Calculated properties

## the reaction HCOOH* → COOH* + H* on Ru(0001) precovered with 2.9 CH2CHCH2 per nm², 1.02 nm² cell
harmonic transition-state theory on optB88-vdW//rev-vdW-DF2 results
remark: the same calculation in rev-vdW-DF2 missed its lab check on clean surfaces' barriers; any barrier to entering the layer is left out
log10 of the reactive uptake coefficient at 300 °C, excluding site blocking by the layer: -1.1